Simulation summary

boric oxide [Pbca] by DFT (r2SCAN) → D_calc 3.13 g cm⁻³, E_hull (compound itself excluded from the hull) 44 meV per atom, cohesive energy (E_coh) 6.68 eV/atom [expt.: B2O3 (amorphous): density = 1.8 g/cm³ (ambient conditions); B2O3 (phase not stated): cohesive energy = 3145.7 kJ/mol, or 6.5206 eV per atom (298.15 K, enthalpy of atomisation at 298 K)]
CsK3Fe4Si4O16 [P21] by r2SCAN+U+rVV10 → D_calc 3.31 g cm⁻³, E_hull (compound itself excluded from the hull) 2 meV per atom
C₄N₅Nb₅Sc₄ [P6₃mc] by DFT (r2SCAN) → D_calc 6.28 g cm⁻³, E_hull (compound itself excluded from the hull) 35 meV per atom, cohesive energy (E_coh) 7.10 eV/atom, density of states at the Fermi level 0.16 per eV per atom
GeMnO₅Sn [Pnma] by r2SCAN+U → D_calc 5.24 g cm⁻³
tetragonal scheelite bismuth orthovanadate by DFT (r2SCAN) → D_calc 7.06 g cm⁻³, E_hull (compound itself excluded from the hull) -61 meV per atom, cohesive energy (E_coh) 5.17 eV/atom [expt.: BiVO4 (pucherite, Pbcn): density = 6.63 g/cm³ (calculated from unit cell, X-ray)]
BaPrAuS3 [Cmcm] by r2SCAN+rVV10 → D_calc 6.28 g cm⁻³, E_hull (compound itself excluded from the hull) 30 meV per atom
LiN₂Ta [I-42d] by DFT (r2SCAN) → D_calc 6.83 g cm⁻³, E_hull (compound itself excluded from the hull) 113 meV per atom, cohesive energy (E_coh) 5.94 eV/atom
Hf₃LiN₄ [Pm-3m] by DFT (r2SCAN) → D_calc 11.30 g cm⁻³, E_hull (compound itself excluded from the hull) 43 meV per atom, density of states at the Fermi level 0.11 per eV per atom
As₂Ba₂HfO₈Ru₂Sc₂Y₂ [I4/mmm] by DFT-LDA → D_calc 7.33 g cm⁻³, E_hull (compound itself excluded from the hull) 41 meV per atom, density of states at the Fermi level 0.21 per eV per atom
Fe₂NiPd [P4/mmm] by DFT (r2SCAN) → D_calc 9.22 g cm⁻³, E_hull (compound itself excluded from the hull) 28 meV per atom, cohesive energy (E_coh) 4.61 eV/atom, density of states at the Fermi level 0.62 per eV per atom
DyMnO3 [P63cm] by r2SCAN+U → D_calc 7.10 g cm⁻³, E_hull (compound itself excluded from the hull) -34 meV per atom
Cu₄O₅V [P1] by DFT (r2SCAN) → D_calc 5.38 g cm⁻³, E_hull (compound itself excluded from the hull) 30 meV per atom, cohesive energy (E_coh) 4.69 eV/atom, density of states at the Fermi level 0.29 per eV per atom
CoCs₂O₃ [Cmcm] by r2SCAN+U → D_calc 4.61 g cm⁻³, E_hull (compound itself excluded from the hull) 19 meV per atom
CoSbTa₆ [Pm-3] by DFT (r2SCAN) → D_calc 15.07 g cm⁻³, E_hull (compound itself excluded from the hull) 148 meV per atom, cohesive energy (E_coh) 6.89 eV/atom, density of states at the Fermi level 1.02 per eV per atom
InNi₂O₄ [Fd-3m] by DFT (r2SCAN) → D_calc 6.43 g cm⁻³, E_hull (compound itself excluded from the hull) 63 meV per atom, cohesive energy (E_coh) 4.63 eV/atom, density of states at the Fermi level 0.45 per eV per atom
Ag₂GaInSeTe₃ [P1] by DFT (r2SCAN) → D_calc 5.81 g cm⁻³, E_hull (compound itself excluded from the hull) 14 meV per atom, cohesive energy (E_coh) 2.93 eV/atom